the Si vacancy near the interface of a SiO2 layer on 4H-SiC(11-20) (6.8 Å into the 4H-SiC from interface 1, at a site bonded to 4 C) was studied in DFT-r2SCAN (remark: one site in one model; one charge is only metastable; the same calculation in HSE06 missed its lab check), where its thermodynamic transition level ε(-3/-4) relative to the 4H-SiC valence band maximum equals 2.94 eV.
An O atom (of a hydroxyl; neighbours Ga at 1.96 Å (which has 5 O), Ga at 1.97 Å (5 O); H at 1.005 Å; 1.01 Å from the defect) at interstitial H (charge +1; as a hydroxyl; nearest metals Ga at 2.3 Å, Ga at 2.4 Å, Ga at 2.5 Å, Ga at 2.6 Å and Ga at 3.4 Å) in amorphous Ga-Zn oxide (Ga:Zn = 5:1) (1 eV broadening, energy scale calibrated to ZnO's measured peak) was studied in r²SCAN with half a core hole (remark: not checked against measurements; a learned potential made the glass; includes a lasting rearrangement of the glass), where its absolute height of the 1st of 3 peaks in the oxygen K-edge absorption spectrum equals 0.94 Mb, its O K-edge absorption cross section at the 2nd of 3 peaks equals 1.04 Mb and its O K-edge XAS peak height (absolute cross section, 3rd of 3 peaks) equals 1.13 Mb.
H at an O vacancy near the interface of a HfO2/SiO2 stack on Si(001) (0.1 Å into the amorphous SiO2 from interface 1, the upper (001) face of Si against SiO2) was studied in HISS (remark: one site in one model; the same calculation in HSE06 missed its lab check), where its (+1/-1) charge transition level above the Si VBM equals 1.07 eV.
Within DFT-r2SCAN, La-site Bi in hexagonal lanthanum oxide (net spin 1 μB at charge -1 and 0 μB at charge -2) (remark: one charge is never the lowest (negative U); the same atoms are lower as another defect; the host also self-traps holes; such energies were too low in their lab check) is found to have a vertical luminescence energy for valence-band hole capture, initial defect charge -2 of 2.03 eV and a vertical absorption energy for exciting a valence band electron to the defect at charge -1 of 4.22 eV.
Within DFT-r2SCAN, an O atom (bonded to 2 Ga and 1 Zn; 3.41 Å from the defect) at an O vacancy (charge 0; the missing O was bonded to 3 Ga; nearest metals Ga at 1.4 Å, Ga at 1.9 Å, Ga at 2.7 Å, Zn at 3.2 Å and Ga at 3.5 Å) in amorphous gallium-zinc oxide (2:1 Ga:Zn) (remark: such values missed their lab check; a learned potential made the glass) is found to have an oxygen-17 quadrupolar coupling C_Q of 5.08 MHz and an EFG asymmetry parameter η of 0.62.
Mg on Ga's site next to Sc on Ga's site in wurtzite GaN [P63mc] (charge -1) was studied in DFT-r2SCAN, where its avg. Bader charge (2 Ga sites, 4.0 Å from defect center) equals 1.60 e, its avg. Bader charge (2 Ga sites, 4.2 Å from defect center) equals 1.61 e, its N Bader charge (one atom, 4.6 Å from the defect center) equals -1.63 e and its avg. Bader charge (2 Ga sites, 4.6 Å from defect center) equals 1.61 e.
Within HSE06 ΔSCF on r²SCAN+rVV10 geometries, an O atom (bonded to C and Ti; accepting an H bond from N; one of 4 alike) of intact adsorbed Ti(OiPr)4 on NH2/NH-terminated β-Si3N4(0001) with 6.0 NH2 nm⁻² and 6.0 NH nm⁻² (coverage 0.67 per nm²) (remark: not checked against measurements) is found to have an O 1s core-level shift (CLS) vs. O bonded to C and Ti in gas-phase Ti(OiPr)4 of -1.50 eV.
Within DFT-HSE06, a pair made of a vacancy on the O sublattice and a vacancy on the Zn sublattice in zinc oxide (net spin 1 μB at charge +1 and 0 μB at charge 0) is found to have a generalized coordinate change ΔQ, charge states +1/0 of 2.63 amu^½ Å and a peak atomic displacement for the +1/0 charge-state pair of 0.16 angstrom.
amorphous InGaZnO4 (quenching rate = 3 K/ps) with one O atom replaced by F (at an O site originally bonded to Zn at 1.96 Å, Ga at 2.02 Å, In at 2.19 Å, In at 2.26 Å, Fermi level at the conduction band minimum, against ½F2 and ½O2) was studied in HSE06 (relaxed in HSE06) (remark: a learned potential made the glass; not checked against measurements; one site in one model), where its energy required to form the defect in charge state +1 equals -0.74 eV.
The reaction Nb-O + HF → Nb-F + H-O of one molecule with one Nb-O bond in amorphous Nb2O5 (at one 1.79 Å bond picked for a low transition state, with the attacked Nb bonded to 6 O, and the leaving O to 2 Nb at an angle of 144° to the bond) was studied in PBE0-D3(BJ) on r²SCAN+rVV10 geometries (remark: a learned potential made the glass; the molecule falls apart with no barrier; the attacked bond doesn't fully break), where its calculated Γ-point band gap of the product supercell equals 5.11 eV.
Pt migration by the vacancy mechanism in NbSi2 [P6222] (on Si's site, paired with a vacancy of Si) was studied in RPBE on r²SCAN geometries (remark: not checked against measurements; activation energies built on it missed their lab check), where its migration barrier Em (∥ [001]) equals 0.88 eV, its upper limit on the migration energy for diffusion in all three dimensions equals 1.03 eV and its energy of the highest solute–vacancy exchange transition state above the lowest-energy solute–vacancy pair equals 0.75 eV.
Within DFT-r2SCAN, a Ga atom (neighbours O at 1.83, 1.83 and 1.88 Å; H at 1.52 Å; nearest metal Ga at 2.78 Å; 1.52 Å from the defect) at interstitial H (charge -1; as H on metal; nearest metals Ga at 1.5 Å, In at 2.3 Å, Ga at 2.3 Å, Ga at 3.5 Å and Ga at 3.5 Å) in amorphous indium-gallium oxide (1:5 In:Ga) (remark: not checked against measurements; a learned potential made the glass; usually not the lowest form at this charge; includes a lasting rearrangement of the glass; without the cell's charged background, about 0.2 eV higher per unit of positive charge; with the core hole its sign may differ) is found to have an initial-state Ga 1s core-level binding energy shift relative to the Ga average in the defect-free film of 0.20 eV and a Ga 1s BE shift (initial state only, same atom, defective minus pristine) of 0.12 eV.
A Zn atom (bonded to 4 O; 3.31 Å from the defect) at interstitial H (charge -1; as H on metal; nearest metals Zn at 1.6 Å, Ga at 2.1 Å, Ga at 2.4 Å, Zn at 3.0 Å and Zn at 3.1 Å) in amorphous gallium-zinc oxide (1:1 Ga:Zn) was studied in DFT-r2SCAN (remark: such values missed their lab check; a learned potential made the glass; usually not the lowest form at this charge), where its ⁶⁷Zn quadrupole coupling C_Q (eQV_zz/h) equals -15.6 MHz and its EFG asymmetry parameter η equals 0.47.
Within LAK on r²SCAN geometries, Mn-doped 3C-SiC (F-43m) with 3.12% of the C sites substituted (1.5×10²¹ cm⁻³) (periodic array of neutral dopants, at the undoped r2SCAN lattice, site symmetry m, no spin-orbit coupling) (remark: not checked against measurements; another form is close in energy, and other methods may prefer it; one dopant per cell can't show mixed charge states) is found to have a number of mobile carriers per dopant in the bands of the host of 0.00.
Within r²SCAN+rVV10 on r²SCAN geometries, the recoil ejection of NH4 from the surface of aminated monoclinic HfO2(001), with 3.8 bridging NH2 and 3.8 bridging OH per nm², then modified (added HCl: 5.7 per nm²) (kick along the outward normal to the group NH4 as a whole, which has no covalent bonds to the surface and whose N lies 0.54 Å below the highest atom, 1.06 nm² cell at 0 K) (remark: not checked against measurements; it's an ion on the surface but leaves neutral, so this includes moving an electron) is found to have an unrelaxed binding energy of NH4 (cost of removal as a neutral unit, all atoms fixed) of 5.75 eV.
Within PBEsol ΔSCF on HSE06 geometries, a Hf atom (bonded to 6 O at 2.01 to 2.23 Å; 2.2 Å from the defect's centre; 4.0 Å into the monoclinic HfO2 from the interface) at an O vacancy (charge 0; 2.5 Å into the monoclinic HfO2 from the interface) in a stack of monoclinic HfO2(001)/amorphous SiO2 stack (remark: atoms' shifts narrowly missed their lab check; one small model of the interface; the frozen core made Hf's shifts 21% too large in test molecules) is found to have a Hf 4f core-level shift relative to the same atom in the defect-free structure of -0.53 eV, an initial-state Hf 4f binding energy shift relative to the same atom in the defect-free structure of -0.23 eV and a core-hole screening contribution to the Hf 4f shift with respect to the same atom in the absence of the defect of -0.30 eV.